First-principles data

| Crystal | Symmetry | Case | Functional | Remark | Result |
|---|---|---|---|---|---|
| amorphous In-Zn oxide (In:Zn = 2:1) | - | Zn atom (bonded to 5 O; 3.46 Å from the defect) at interstitial H (charge -1; as H on metal; nearest metals In at 1.8 Å, Zn at 2.2 Å, Zn at 2.5 Å, In at 2.7 Å and In at 3.0 Å) | DFT-r2SCAN | not checked against measurements; a learned potential made the glass; usually not the lowest form at this charge; includes a lasting rearrangement of the glass; without the cell's charged background, about 0.2 eV higher per unit of positive charge; with the core hole its sign may differ | initial-state Zn 1s core-level binding energy shift relative to the Zn average in the defect-free film -0.21 eV; defect-induced initial-state shift in the Zn 1s binding energy of the same atom -0.02 eV |
| Si$_{3}$H$_{8}$* → SiH$_{3}$SiH$_{2}$* + SiH$_{3}$* step on Si-terminated Mo$_{3}$Si(110) already holding 3.0 CO* per nm² | - | simulation cell of 1.35 nm² in the surface plane | harmonic transition-state theory on RPBE//rev-vdW-DF2 | an adsorbate has partly split | lg(k$_{rev}$/s⁻¹) at 300 °C, site-normalised, unit coverages 1.2 |
| amorphous In-Zn-O with In:Zn = 1:2 | - | O atom (bonded to 1 In and 3 Zn; 3.58 Å from the defect) at an O vacancy holding one H (charge +1; as H on metal; the missing O was bonded to 1 In and 3 Zn; nearest metals Zn at 1.9 Å, Zn at 2.0 Å, In at 2.3 Å, Zn at 2.6 Å and Zn at 3.4 Å) | DFT-r2SCAN | not checked against measurements; a learned potential made the glass; without the cell's charged background, about 0.2 eV higher per unit of positive charge; with the core hole its sign may differ | initial-state O 1s core-level binding energy shift relative to the O average in the defect-free film 0.00 eV; defect-induced initial-state shift in the O 1s binding energy of the same atom -0.07 eV |
| amorphous HfO$_{2}$ with 6.7 OH/nm² | - | reaction O-H* + O-HfCl3* → (O)2HfCl2* + HCl (later ligand exchange; following O-H* + HfCl4 → O-HfCl3* + HCl; the grafted Hf is bonded to one O and one OH of the surface), 1.19 nm² slab cell | r2SCAN+rVV10 | one patch of a glass that a learned potential made | ZPE correction to E$_{a}$ -0.13 eV |
| Ni segregant at the O-terminated Cu(111)/SiO$_{2}$(0001) coincidence interface (SiO$_{2}$ as α-quartz) | - | solute in place of Cu, 1.1 Å away from the interface plane, areal density one solute per 0.66 nm², 4:1 cell matching, rotation angle 0°, SiO$_{2}$ in-plane strains of 2.8% and 2.8% | DFT-r2SCAN | not checked against measurements; an idealized interface, with no sites tried inside the SiO2 | segregation energy relative to a substitutional site in bulk Cu (negative = favorable segregation) 0.09 eV |
| breaking of the Ge-Si bond in a cluster model of SiGe, GeH$_{2}$(OH)-SiH$_{3}$, by HF with H$_{3}$O⁺ participation in the aqueous phase | - | microsolvated by 3 additional H2O, c(preassociated etchant) = 1 mol/L, direct path without an adduct | LC-ωPBE-D3(BJ)/SMD//B3LYP-D4 | this method missed its lab check; ωB97M-V's barriers for Ge and SiGe are far above those from measured etch rates | largest free energy barrier at 25 °C measured from the reactants or any preceding minimum 181.1 kJ/mol; lg(k/s⁻¹) per bond from Eyring theory at 25 °C and c(preassociated etchant) = 1 mol/L -18.9 |
| α-cristobalite SiO$_{2}$(101) surface with 4.9 single silanol groups per nm² | - | band of the O-H stretch of OH bonded to Si (one mode per cell) at the reacting site before the step Si-O-H* + HfCl4 → Si-O-HfCl3* + HCl (earlier: SiCl4 binds at O-H and loses Cl as HCl, then H2O replaces the grafted group's Cl with OH, releasing HCl (three times)), lateral cell size 1.6 nm² | DFT-PBEsol | - | mean bond distance of the stretching bonds 0.969 Å |
| alpha-aluminium oxide | R$\bar{3}$c, No. 167 | Ni incorporated on the Al sublattice, spin state with total moment 1 μB for defect charge 0 and 2 μB for defect charge -1 | DFT-r2SCAN | - | mass-weighted atomic displacement between the relaxed 0 and -1 charge states 1.25 amu^½ Å; maximum displacement of any atom between the q = 0 and q = -1 geometries 0.14 Å |